Computed values

At the r2SCAN meta-GGA level, HfGeSe (P4/nmm) (face: (0 0 1)) shows a {001} Wulff area fraction of 64 %.
According to r2SCAN meta-GGA, the (111) surface of BeRh2O4 (Fd-3m) (remark: may be polar) has a γ_surf of 1.65 J/m2.
At the r2SCAN meta-GGA level, Th2FeNiI (thorium iron nickel iodide) (P-6m2) shows an area-averaged γ of the equilibrium crystal shape (ECS) of 0.69 J/m2, a percentage of total facet area from the dominant form in the equilibrium morphology of 53 %, an equilibrium morphology flatness of 2.59, an elongation of the equilibrium morphology of 1, a sphericity of the equilibrium crystal shape of 0.81 and an E_form (5 nm NP) of -0.303 eV/atom.
According to r2SCAN+rVV10, the (0001) surface of Cs2Zn8O9 (R-3m) has a γ_surf of 0.43 J/m2.
At the LDA level, the Y3Si5/Si interface at a doping concentration of 3 × 10²⁰ cm⁻³ shows a Schottky barrier height for electrons of 0.0193 eV, an interfacial work of separation of 2.96 J/m2, an EF depth into the slab bands of 0.00 eV, a log10 specific contact resistivity, n-type of -9.38 Ω cm² and a log₁₀ ρc (p-type) of -8.60 Ω cm².
According to HSE06 hybrid DFT, NbO2Br (Pmn21) has a calculated Eg (direct) of 3.09 eV.
At the r2SCAN+rVV10 level, a (11-3)-oriented Th2H(NH2)N2 surface (Cm) shows a γ_surf of 0.40 J/m2.
At the r2SCAN+rVV10 level, CaI2 (calcium iodide) (R-3m) shows a calculated Eg (direct) of 4.52 eV.
According to DFT (PBE), LaAg2Si2 (lanthanum silver silicide) (I4/mmm) has a net magnetization of 0.00 μB/atom.
According to r2SCAN meta-GGA, K2SnO3 (potassium tin oxide) (Pnma) has a calculated VBM–CBM gap of 2.92 eV.
At the HSE06 hybrid DFT level, Tl2UO4 (Cmce) shows a calculated Eg (direct) of 3.31 eV.
At the PBEsol with the dimer method level, Sn displaced from its lattice site in Ge at +1.5% strain shows an activation energy for return of 0.886 eV.